DFT results

| formula | system | theory | remark | result |
|---|---|---|---|---|
| dried amorphous SiO2 surface with strained, exposed Si and a free OH density of 1.4 nm⁻² | C atom (in C6H16HfN2; bonded to 3 H and N; C-N 1.47 Å) of reacted Hf(NEtMe)4 (split into C6H16HfN2 (on O and Si) and 2 × C3H8N (on Si)), adsorbed at a surface density of 0.69 × 10¹⁴ per cm² | HSE06 ΔSCF on r2SCAN+rVV10 geometries | not checked against measurements; one small patch, and a learned potential made the glass; the surface is metastable, as it has a lower form; other products may be lower | core-level C 1s binding-energy shift (relative to C bonded to 3 H and N in gaseous Hf(NEtMe)4, a mean over 4 such atoms) -0.14 eV |
| OH-terminated m-HfO2(-111) (terminal OH: 2.3 nm⁻², bridging OH: 2.3 nm⁻²) | C atom (in C10H24N3W; bonded to 3 H and C; 2.3 Å above the adsorbate-free surface's top heavy atom; one of 3 alike) of the adsorbed product of the step O-H* + W(NtBu)2(NMe2)2 → O-W(NtBu)2(NMe2)* + HNMe2, adsorbed at a surface density of 0.76 × 10¹⁴ per cm² | HSE06 ΔSCF on r2SCAN+rVV10 geometries | not checked against measurements; the product may have lower forms | core-level C 1s binding-energy shift (relative to C bonded to 3 H and C in gaseous W(NtBu)2(NMe2)2) -0.54 eV |
| Si(100)-(2×1), with one Cl on each dimer atom | C atom (in CH3; bonded to 3 H, and to Si of the surface) of reacted AlMe2(OiPr) (split into C4H10AlClO (with Cl from the slab, with no bond to the surface) and CH3 (on Si)), coverage 0.85 per nm² | HSE06 ΔSCF on r2SCAN+rVV10 geometries | not checked against measurements; other products may be lower | core-level C 1s binding-energy shift (relative to C bonded to 3 H and Al in gaseous AlMe2(OiPr)) -0.23 eV |
| adsorbate-free W (110) facet | C atom (in C4H10AlO; bonded to 3 H and C; one of 2 alike) of the adsorbed product of the step AlMe2(OiPr) → AlMe(OiPr)* + Me*, adsorbed at a surface density of 0.88 × 10¹⁴ per cm² | RPBE ΔSCF on r2SCAN+rVV10 geometries | not checked against measurements; the product may have lower forms | core-level C 1s binding-energy shift (relative to C bonded to 3 H and C in gaseous AlMe2(OiPr), after adding the adsorbate-free surface's work function) -0.57 eV |